Simulation summary

- Hf₃O₂Se₂S₂ in P3̄m1: r2SCAN+rVV10 energy of formation -2.4 eV/atom
- Rb₃FeSe₂I₂ in I4̄m2: r2SCAN+rVV10 energy of formation -1.2 eV/atom
- LaAcCu₂Te₄ in C2/m: GGA-PBEsol energy of formation -1.0 eV/atom
- double perovskite Ca₂FeSbO₆: r2SCAN+U energy of formation -2.5 eV/atom
- Zn3As2 in R3m: r²SCAN energy of formation -0.2 eV/atom; vs lab value: Zn3As2 (phase not stated): formation enthalpy -32 kcal/mol (298 K)
- Ba2CaMoO6 in I4/m: HSE energy of formation -2.7 eV/atom
- Rb₂In₄O₇ in P3̄1m: r²SCAN energy of formation -1.8 eV/atom
- orthorhombic chromium monoboride: GGA-PBE energy of formation -0.5 eV/atom; vs lab value: formation enthalpy -75.31 kJ/mol (298 K)
- YRe₂Si₂C in P4/mmm: r²SCAN energy of formation -0.4 eV/atom
- VMn₄P₄ in I4/m: GGA-PBEsol energy of formation -0.6 eV/atom
- LiRuP₃ in P6₃/mmc: r²SCAN energy of formation -0.4 eV/atom
- pyrochlore Y₂V₂O₇: r²SCAN energy of formation -3.2 eV/atom
- L12 HfPt₃: BEEF-vdW energy of formation -1.1 eV/atom; vs lab value: HfPt3 (P63/mmc): formation enthalpy -513 kJ/mol (298 K)
- cesium chloride in I4/mmm: GGA-PBE energy of formation -2.0 eV/atom; vs lab value: CsCl (alpha): formation enthalpy -442.83 kJ/mol (298.15 K)
- NbIBr₂Cl in P1̄: r²SCAN energy of formation -1.1 eV/atom
- FeCo₂Be in Fm3̄m: GGA-PBEsol energy of formation -0.2 eV/atom